At the r²SCAN level, LaPd6Sn [P4/mmm] (remark: metallic, and in good metals electrons carry most of the heat) shows a ratio of bulk modulus to shear modulus of 2.88, a longitudinal wave velocity of 4.31 km s⁻¹, a transverse sound velocity of 2.10 km s⁻¹, an average speed of sound of 2.36 km s⁻¹, a T_Debye of 271 K and a lower limit of lattice thermal conductivity of 0.71 W/(m·K). At the HSE level, V2O3F [Imma] shows a highest V on-site moment magnitude within atom-centered spheres of 1.50 Bohr magnetons.